{"formula": "PrIr₄B₄", "sg": "P4₂/n", "xc": "r2SCAN", "field gradient Vzz (Ir) [×10²¹ V/m²]": -11.8, "field gradient's asymmetry (Ir)": 0.76, "quadrupole coupling size (Ir) [MHz]": 232, "highest NQR line (Ir) [MHz]": 127}
{"formula": "SrLaGa", "sg": "Cmcm", "xc": "r2SCAN", "plasma frequency [eV]": 1.39, "rms Fermi velocity [×10⁵ m/s]": 2.19, "resistivity times mean free path [×10⁻¹⁶ Ω m²]": 62.1, "lowest plasma frequency [eV]": 1.31, "highest plasma frequency [eV]": 1.52, "resistivity times mean free path along best axis [×10⁻¹⁶ Ω m²]": 52.2}
{"formula": "8H-silicon carbide", "case": "Siᵢ center, under the most favorable growth conditions for the defect", "xc": "r2SCAN with HSE06 band edges", "formation energy with Fermi level at valence band top (charge +4) [eV]": 2.27, "formation energy with Fermi level at valence band top (charge +2) [eV]": 4.83, "formation energy with Fermi level at valence band top (charge 0) [eV]": 9.68}
{"formula": "GaGeBr", "sg": "Cmcm", "xc": "r2SCAN+rVV10 shifted to the HSE06 gap", "direct absorption at 589 nm [per μm]": 9.3}